Computed values

TASK gives Br substituting for S (site 2 of 4) in Nb2MoVS8 (P-6m2) (1 in 24) a density of states within about 0.4 eV of the Fermi energy of 0.342 states/eV per atom, a spin polarization around the Fermi energy of -25.22 %, a total magnetization of the cell of 8.025 μ_B and a maximum spin magnetic moment on a single atom of 1.301 μ_B.

HSE06 predicts that a neutral Ru_W center in WMo2Ru5 (Fmm2, orthorhombic) (32-atom host supercell) has a density of states within about 0.4 eV of the Fermi energy of 0.648 states/eV per atom.

r2SCAN+D3(BJ)-ATM+SOC gives a neutral Pt interstitial in TiSn2PtS8 (P2/m) (24-atom cell) a density of states within about 0.4 eV of the Fermi energy of 0.077 states/eV per atom.

LDA predicts that TiMoAl6 (P4/mmm, tetragonal) has a density of states within about 0.4 eV of the Fermi energy of 0.383 states/eV per atom.

vdW-DF3-opt2 gives delta-AuSn a density of states within about 0.4 eV of the Fermi energy of 0.344 states/eV per atom.

LDA+SOC predicts that Mo2C (P-31m) has a density of states within about 0.4 eV of the Fermi energy of 0.673 states/eV per atom.

SOGGA predicts that SrAuAs (P-6m2) has a density of states within about 0.4 eV of the Fermi energy of 0.180 states/eV per atom.

PBEsol predicts that In12SeS3 (R-3m) has a density of states within about 0.4 eV of the Fermi energy of 0.370 states/eV per atom, an arithmetic mean of the Voigt and Reuss shear moduli of 15.53 GPa, a polycrystalline Young's modulus (Hill) of 41.27 GPa, an elastic stiffness constant C11 of 63.20 GPa, an elastic stiffness constant C12 of 26.09 GPa and an elastic stiffness constant C13 of 31.57 GPa.

AM05 gives a Ga_Pb center (site 2 of 2) in LiIrPb2O6 (R3, rhombohedral) (substitution level 1/8) a density of states within about 0.4 eV of the Fermi energy of 0.386 states/eV per atom.

PBEsol gives a neutral Zr_Ta center (site 2 of 2) in HfZr3Ta2N6 (Cm, monoclinic) (36-atom host supercell) a density of states within about 0.4 eV of the Fermi energy of 0.322 states/eV per atom.

LDA predicts that Ti2V3Fe (R-3m, rhombohedral) has a density of states within about 0.4 eV of the Fermi energy of 1.107 states/eV per atom.

r²SCAN gives Pt2Si3 (P63/mmc) a density of states within about 0.4 eV of the Fermi energy of 0.234 states/eV per atom.

PBEsol predicts that a neutral Ti vacancy (site 2 of 4) in Ti9NbZn2 (P4/mmm) (24-atom cell) (remark: doubtful: the average over energy may be far from the value at the Fermi level itself, and can even change the other way) has a density of states within about 0.4 eV of the Fermi energy of 1.388 states/eV per atom.

HISS gives a Cd_Pd center (site 2 of 5) in MnPd14Ga (P4/mmm, tetragonal) (substitution level 1/28) a density of states within about 0.4 eV of the Fermi energy of 0.335 states/eV per atom, a spin polarization around the Fermi energy of -30.38 % and a maximum spin magnetic moment on a single atom of 4.511 μ_B.

r2SCAN+D3(BJ) gives TaSn3S7Se (P3m1, trigonal) a density of states within about 0.4 eV of the Fermi energy of 0.189 states/eV per atom.

BEEF-vdW gives Ta7V6 (R-3m, rhombohedral) a density of states within about 0.4 eV of the Fermi energy of 1.043 states/eV per atom.